First-principles data

We ran PBEsol on the (11-20) face of Sc2InSe [No. 194] (7.3 Å film) and found that its density of states within about 0.2 eV of the Fermi level is 0.823 states/eV per atom. We ran LDA on Ru4Ir4Ni [No. 139] and found that its density of states within about 0.2 eV of the Fermi level is 0.884 states/eV per atom. We ran HSE12s on the (110) face of Y5GaAl4 [No. 123] (7.5 Å film) and found that its density of states within about 0.2 eV of the Fermi level is 0.761 states/eV per atom. We ran rev-vdW-DF2 on the (10-10) face of CaTaN2 [No. 166] (4.5 Å film) and found that its density of states within about 0.2 eV of the Fermi level is 0.394 states/eV per atom. We ran r²SCAN+SOC on the (100) face of ZrNi5B2 [No. 71] (6.7 Å film) and found that its density of states within about 0.2 eV of the Fermi level is 0.551 states/eV per atom. When a (101) film of NbRh (about 11 Å thick, with Zr for the outermost Nb) is calculated with HSEsol, the density of states within about 0.2 eV of the Fermi level is 0.626 states/eV per atom. We ran HSE06 on the (110) face of Sr2Ca [No. 139] (8.7 Å film) and found that its density of states within about 0.2 eV of the Fermi level is 1.063 states/eV per atom. We ran MS-PBEl on a (111) film of Ir6Al2B (about 9 Å thick (on the ordered crystal's own axes), with Ga for the outermost Al) and found that its density of states within about 0.2 eV of the Fermi level is 0.889 states/eV per atom. When CoSi [Pnma] is calculated with LDA, the density of states within about 0.2 eV of the Fermi level is 0.664 states/eV per atom, the largest spin moment on one atom is 0.000 μB and the spin polarisation near the Fermi level is -12.43 %. We ran r²SCAN+SOC on LaSn [No. 63] and found that its density of states within about 0.2 eV of the Fermi level is 0.746 states/eV per atom and its mean Fermi velocity is 3.333 10⁵ m/s. When the (100) face of CaPdAgSi2 [No. 119] (10.5 Å film) is calculated with r²SCAN+D3(BJ), the density of states within about 0.2 eV of the Fermi level is 0.486 states/eV per atom. We ran HISS on the (110) face of SrMg4 [No. 87] (5.1 Å film) and found that its density of states within about 0.2 eV of the Fermi level is 0.497 states/eV per atom. When the (001) face of Ti2Ge [No. 139] (21.4 Å film) is calculated with HSE06, the density of states within about 0.2 eV of the Fermi level is 0.756 states/eV per atom. We ran HSE06 on a (10-10) film of Ca3MnGa3Ge2 (about 12 Å thick (on the ordered crystal's own axes)) and found that its density of states within about 0.2 eV of the Fermi level is 0.293 states/eV per atom, its spin polarisation near the Fermi level is -14.32 % and its largest spin moment on one atom is 4.185 μB. When a (100) film of Sc4TiAs5 (about 8 Å thick ({310} on the underlying cubic axes)) is calculated with PBEsol, the density of states within about 0.2 eV of the Fermi level is 0.412 states/eV per atom. We ran HSE12s on the (110) face of RuPt5Pd4 [No. 123] (5.8 Å film) and found that its density of states within about 0.2 eV of the Fermi level is 0.785 states/eV per atom. When the (11-20) surface of RuAgCu2 [P3m1] (5.3 Å film) is calculated with BEEF-vdW, the density of states within about 0.2 eV of the Fermi level is 0.774 states/eV per atom and the largest spin moment on one atom is 0.000 μB. We ran HSE06 on the (10-10) face of Sc2Fe3Si [No. 194] (4.2 Å film) and found that its density of states within about 0.2 eV of the Fermi level is 0.315 states/eV per atom and its spin polarisation near the Fermi level is 15.90 %. We ran HSE06 on the (010) face of Ta5Cr [No. 65] (13.6 Å film) and found that its density of states within about 0.2 eV of the Fermi level is 0.936 states/eV per atom. We ran r2SCAN on the (100) face of Nb6WRh [No. 139] (11.4 Å film) and found that its density of states within about 0.2 eV of the Fermi level is 0.968 states/eV per atom. We ran PBEsol on ZrCu2Si2 [No. 139] and found that its density of states within about 0.2 eV of the Fermi level is 0.254 states/eV per atom, its shear modulus (Hill average) is 75.84 GPa, its Young's modulus (Hill average) is 196.2 GPa, its elastic constant C11 is 242.5 GPa, its elastic constant C12 is 105.2 GPa and its elastic constant C13 is 117.9 GPa. We ran r2SCAN on the (10-10) face of V4Au2CN [No. 164] (12.6 Å film) and found that its density of states within about 0.2 eV of the Fermi level is 0.780 states/eV per atom. When a (0001) film of Sc4Co2Au (about 14 Å thick (on the ordered crystal's own axes), with Y for the outermost Sc) is calculated with PBEsol, the density of states within about 0.2 eV of the Fermi level is 0.661 states/eV per atom. When the (100) face of NbNi8 [No. 139] (3.7 Å film) is calculated with optB86b-vdW+SOC, the density of states within about 0.2 eV of the Fermi level is 1.620 states/eV per atom, the largest spin moment on one atom is 0.621 μB and the largest orbital moment on one atom, in size is 0.052 μB.